Crystal	Symmetry	Theory	Volume [Å³/atom]
MgHgCdZnTe4	I-4	HSE06+D3	31.5